DFT results

According to r²SCAN+rVV10, vanadium replacing Al (11-fold site) in trigonal Al₃Pt₂ [P3̄m1, No. 164] (1 of 27 replaced) has a density of states within about 0.4 eV of the Fermi level of 0.215 states/eV per atom, a spin polarisation near the Fermi level of 14.24 %, a net spin moment of the cell of 2.066 μB and a largest spin moment on one atom of 1.896 μB.
According to HSEsol, Fe replacing Mo in orthorhombic Co₄MoRh₂W [Amm2, No. 38] (1 of 4 replaced) has a density of states within about 0.4 eV of the Fermi level of 0.414 states/eV per atom, a spin polarisation near the Fermi level of -2.07 %, a net spin moment of the cell of 23.93 μB and a largest spin moment on one atom of 3.439 μB.
At the r2SCAN level, the (100) monoclinic SrZn₃ surface [C2/m, No. 12] (film thickness 10.6 Å) shows a density of states within about 0.4 eV of the Fermi level of 0.474 states/eV per atom.
At the r²SCAN+rVV10 level, a neutral missing Ru atom (site 2 of 3) in tetragonal CrRu₅Si₄ [P4/mmm, No. 123] (40-site supercell) (remark: not the ground state) shows a density of states within about 0.4 eV of the Fermi level of 0.372 states/eV per atom, a spin polarisation near the Fermi level of 47.69 %, a net spin moment of the cell of 10.96 μB and a largest spin moment on one atom of 2.878 μB.
At the PBEsol level, orthorhombic Co₂PtW [Cmcm, No. 63] shows a density of states within about 0.4 eV of the Fermi level of 0.912 states/eV per atom and an energy of mixing from WCo3 and WPt3 in the P63/mmc structure of -34.09 meV/atom.
According to HSE06, the neutral S self-interstitial in monoclinic In₂NbS₆Ta₂ [C2, No. 5] (33-site supercell) has a density of states within about 0.4 eV of the Fermi level of 0.233 states/eV per atom.
At the r²SCAN+rVV10 level, Au replacing Pt in hexagonal InLaPdPt [P6̄m2, No. 187] (1 of 8 replaced) shows a density of states within about 0.4 eV of the Fermi level of 0.478 states/eV per atom.
According to PBEsol, monoclinic AlCo₄ [C2/m, No. 12] has a density of states within about 0.4 eV of the Fermi level of 1.081 states/eV per atom, a spin polarisation near the Fermi level of -50.92 % and a largest spin moment on one atom of 1.623 μB.
According to HSE06, a neutral missing Co atom (next to 2 Ag, 4 Co and 6 Cu) in monoclinic Ag₂Co₃Cu₃ [Cm, No. 8] (24-site supercell) has a density of states within about 0.4 eV of the Fermi level of 0.266 states/eV per atom.
At the r2SCAN level, a neutral Sc-on-Y antisite in monoclinic La₃ScTe₆Y₂ [C2/m, No. 12] (36-site supercell) shows a density of states within about 0.4 eV of the Fermi level of 0.686 states/eV per atom.
At the r2SCAN level, Ir substituting for Pt in L12 TiPt3 [Pm-3m] (1 in 24) shows a density of states within about 0.4 eV of the Fermi level of 0.556 states/eV per atom.
According to r²SCAN+SOC, In substituting for Pt in fluorite-type PtSn2 [Fm-3m] (1 in 8) (remark: doubtful) has a density of states within about 0.4 eV of the Fermi level of 0.425 states/eV per atom.